Simulation summary

[HSE06] C2 Hf1 N1 Ti2(110) surface (#107), slab thickness = 4.4 Å: calculated band gap E_g = 0.0 eV
[TM] Al1 N2 Ti1(11-20) surface (#166), slab thickness = 8.7 Å: calculated band gap E_g = 0.0 eV
[HSE06] Cd2 Eu1 Sb2 (#164): maximum local spin moment = 6.984 Bohr magnetons
[PBEsol] In1 Ta3 (#123): electronic density of states near the Fermi level (within about 0.4 eV) = 0.576 states/eV per atom, polycrystalline shear modulus in the Voigt-Reuss-Hill approximation = 81.67 GPa, Hill-averaged Young's modulus = 211.2 GPa, elastic tensor component C11 = 259.5 GPa, elastic tensor component C12 = 149.5 GPa, elastic tensor component C13 = 125.7 GPa
[HSE03] CoPd2 (C2/m), (001) surface, 17.8 Å film (remark: doubtful: it includes the strain energy of another functional's geometry): surface energy = 1.0 J m⁻²
[r2SCAN+SOC] B2 Nb4 S1 Sn1 (#187) (remark: doubtful: it includes the strain energy of another functional's geometry): E_form = -0.8 eV/atom
[HSE06] N7 Sc5 Y2(100) surface (#12), slab thickness = 10.2 Å: mean NN distance = 2.164 Å, film thickness t from the outermost nuclear positions = 9.614 Å, minimum distance between any two atoms = 2.109 Å
[HSE06] MoAl2 (Cmcm), (001) surface, 11.0 Å film (remark: doubtful: it includes the strain energy of another functional's geometry): surface energy = 2.5 J m⁻²